Simulation summary

hybrid DFT (HSE06) gives Ta4Os2NiPdSn4 (I-4, no. 82) a volume of 19 Å³ per atom.